DFT results

O vacancy near the SiO2/polar-GaN interfaces, interface 1, GaN (0001) (Ga face)/amorphous SiO2, d = 2.5 Å into the SiO2 by HISS (remark: one site in one model; a metastable level in HSE06; the defect moves or rebonds away from this site; the same calculation in HSE06 missed its lab check) → E(+2/+1) − E_V, with E_V of GaN 2.94 eV
N vacancy with added OH near the interface of Si3N4 on the polar faces of GaN, in the GaN, 1.4 Å away from interface 1 with Si3N4, gallium face (0001) by DFT-r2SCAN (remark: one site in one model; a metastable level in HSE06; the passivant doesn't stay bonded at the defect; includes a wider rearrangement of the stack; the same calculation in HSE06 missed its lab check) → E(+2/+1) − E_V, with E_V of GaN 2.35 eV, E(+1/0) − E_V, with E_V of GaN 0.15 eV
Al vacancy near the interface of pseudomorphic Al0.25Ga0.75N on GaN(0001), 3.5 Å inside Al0.25Ga0.75N, measured from interface 2 with the N-polar (000-1) face of GaN, bonded to 4 N by DFT-r2SCAN (remark: one site in one model; one charge is only metastable; the defect moves or rebonds away from this site; the same calculation in HSE06 missed its lab check) → E(+4/+3) − E_V, with E_V of GaN -0.49 eV
gallium vacancy near the heterointerface of pseudomorphic Al0.5Ga0.5N grown on GaN(0001), interface 2: N-polar GaN(000-1) against Al0.5Ga0.5N, site 1.6 Å into GaN with 4 N neighbours by TASK (remark: one site in one model; a metastable level in HSE06; a broken-symmetry spin state; the same calculation in HSE06 missed its lab check) → E(+1/0) − E_V, with E_V of GaN 0.04 eV
near-interface interstitial O atom in the Al2O3-on-GaN(0001) stack, 2.9 Å into a-Al2O3 from interface 2, N-face GaN(000-1)/a-Al2O3, bonded to 2 Al + 1 O for q = 0, to 4 Al for q = -2 by DFT-HSE06 (remark: one site in one model; a metastable level; its depth differs with its charge; this method missed its lab check) → E(0/-1) − E_V, with E_V of GaN 1.27 eV, E_CBM(GaN) − ε(0/-1) 1.94 eV, ε(0/-1) − E_VBM, a-Al2O3 2.41 eV, E_CBM(a-Al2O3) − ε(0/-1) 3.03 eV, E(-1/-2) − E_V, with E_V of GaN 0.76 eV, E_CBM(GaN) − ε(-1/-2) 2.45 eV
V_O + H near the HfO2/GaN(0001) interface, interface 1, GaN (0001) (Ga face)/amorphous HfO2, d = 0.8 Å into the HfO2 by DFT-HSE06 (remark: one site in one model; one charge is only metastable; includes a wider rearrangement of the stack; this method missed its lab check) → E(+1/0) − E_V, with E_V of GaN 4.51 eV
vacant O site near the boundary between Al2SiO5 and GaN(0001), 5.0 Å into a-Al2SiO5, interface 1 = Ga-face (0001) GaN in contact with Al2SiO5, site bonded to 2 Al + 1 Si by DFT-r2SCAN (remark: one site in one model; not converged with the cell's size; a lower structure may be missing; the same calculation in HSE06 missed its lab check) → E(+2/0) − E_V, with E_V of GaN 2.13 eV